Simulation summary

formula, case, functional, remark, energy change on co-adsorbing the two unreacted molecules (negative means bound) [eV], reaction energy from separated reactants to separated products [eV], reaction energy from separated reactants to adsorbed products [eV], E_des of the gaseous product [eV]
H-terminated Ge(110) (one H per surface Ge atom), "etch step (*Ge)(*GeH)Ge(OH)2 + H2O(g) + NH3(g) → (*Ge)Ge(OH)3 + *GeH2 + NH3(g) (H2O breaking the Ge-Ge chain bond, with NH3 as the proton's relay; once the site has reacted with 1 H2O), cell area 1.36 nm²", r2SCAN+rVV10, not checked against measurements, -1.00, 0.44, 0.23, 0.21